Calculated properties

NbMo5 in C2/m by r2SCAN -> width of the photon-energy range with hyperbolic dispersion 0.00 eV, mean ε2 over 800–2500 nm (interband only, no Drude term) 27
π-yttrium orthoborate by r2SCAN -> m*_DOS (electrons) 2.5 m₀, conduction band effective density of states Nc at 300 K 1e+20 per cm³, splitting between the lowest and second-lowest conduction bands 0.10 eV, mh* 3.6 m₀, m*_DOS,h 9.5 m₀, VB effective density of states at 300 K 7.4e+20 per cm³
Zr₃Co₂Rh in P4/mmm by r2SCAN -> Zr 4d electron count per atom (filled states) 3.1, occupied Zr 4d band centre relative to EF -2.56 eV, Co 3d electron count per atom (filled states) 7.7, occupied Co 3d band centre relative to EF -2.54 eV, Rh 4d electron count per atom (filled states) 8.3, occupied Rh 4d band centre relative to EF -3.26 eV
Ti3Ge in I4/mmm by r2SCAN -> 11 component of the elastic stiffness tensor in Voigt notation 172 GPa, 12 component of the elastic stiffness tensor in Voigt notation 125 GPa, 13 component of the elastic stiffness tensor in Voigt notation 70.8 GPa, 33 component of the elastic stiffness tensor in Voigt notation 205 GPa, 44 component of the elastic stiffness tensor in Voigt notation 85.7 GPa, 66 component of the elastic stiffness tensor in Voigt notation 122 GPa
Co8Ga in I4/mmm by r2SCAN -> net magnetization 1.55 Bohr magnetons per atom
BaCu₂Ga in R3̄m by r2SCAN -> ΔHf -0.25 eV atom⁻¹
Li₅SnAs₃ in C2/c by r2SCAN -> bandgap calculated with spin–orbit coupling (SOC) 0.00 eV
Ag6CuCl8 in P-1 by r²SCAN+U+rVV10 -> ΔHf -0.60 eV atom⁻¹
RbKZnH4 in Cmcm by r2SCAN -> size of the K NMR quadrupolar coupling CQ 1.40 MHz, position of the highest-frequency peak in the potassium NQR spectrum 0.707 MHz, Vzz(Zn) 1.10 ×10²¹ V/m², zinc electric field gradient (EFG) asymmetry parameter 0.34, size of the Zn NMR quadrupolar coupling CQ 3.25 MHz, position of the highest-frequency peak in the zinc NQR spectrum 0.954 MHz
K2PtCl6 in I4/m by r²SCAN+rVV10 shifted to the HSE06 gap -> long-wavelength refractive index 1.93, electronic part of the relative permittivity (εel) 3.71, n at 589 nm 2.00, static electronic birefringence 0.002, double refraction for 589 nm light 0.003, V-number 17 [experimental value: K2PtCl6 (cubic, Fm-3m): refractive index 1.825 (at 589 nm, approximate value)]
Ag₅Au₆In in Immm by HSE06 -> calculated band gap 0.00 eV
Mg₂IrPt₉ in P4/mmm by r2SCAN -> ⟨q_Bader⟩(Mg) 1.66 e, ⟨q_Bader⟩(Ir) 0.19 e, ⟨q_Bader⟩(Pt) -0.39 e
TaCrMnGa in F4̄3m by r²SCAN + SOC -> spin-only magnetisation 0.64 T
YSc₂Au₄Zn in R3̄m by r2SCAN -> Zn 3d electron count per atom (filled states) 10, occupied Zn 3d band centre relative to EF -7.52 eV
KPbInCl₆ in P3̄1c by r2SCAN -> r²SCAN energy gap without spin-orbit interaction 4.07 eV
Rb₂KH₃ in Immm by r²SCAN+rVV10 -> mean Bader basin volume V_Bader of Rb 31.3 Å^3, mean Bader basin volume V_Bader of K 24.6 Å^3, mean Bader basin volume V_Bader of H 20.8 Å^3